First-principles data

polar orthorhombic (Pca21) HfO2 with Nd on 6.25% of the cation sites and compensating vacancies on 1.56% of the O sites, (111) film at +2% biaxial strain, one quasi-random Hf30Nd2O63 cell, uniform polarization reversal with the polar and spacer layers swapping roles by DFT (PBEsol) (remark: not checked against measurements) -> reaction energy of polarization switching, E_final − E_initial, without dopant rearrangement 11.8 meV per formula unit, P_s = ΔP/2 along the c axis 40.2 μC/cm2
polar orthorhombic (Pca21) Hf0.5Zr0.5O2 with Er on 6.25% of the cation sites and compensating vacancies on 1.56% of the O sites, (001) film at +2% biaxial strain, one quasi-random Hf15Zr15Er2O63 cell, uniform polarization reversal through the tetragonal structure by DFT (r2SCAN) (remark: not checked against measurements; the tetragonal structure is no minimum here, so the path may pass by others) -> reaction energy of polarization switching, E_final − E_initial, without dopant rearrangement 12.8 meV per formula unit, P_s = ΔP/2 along the c axis 39.5 μC/cm2
ferroelectric orthorhombic (Pca2_1) Hf0.5Zr0.5O2 with 3.12% uncompensated oxygen vacancies (per O site), (111) film at +2% biaxial strain, one quasi-random Hf16Zr16O62 cell, uniform polarization reversal with the polar and spacer layers swapping roles by DFT (r2SCAN) (remark: not checked against measurements) -> reaction energy of polarization switching, E_final − E_initial, without dopant rearrangement 12.9 meV per formula unit, P_s = ΔP/2 along the c axis 47.0 μC/cm2